{"formula": "ScAsTe", "sg": "Pnma", "xc": "r²SCAN", "density [g/cm³]": 6.09, "energy above competing phases [meV/atom]": 53, "cohesive energy [eV/atom]": 4.16}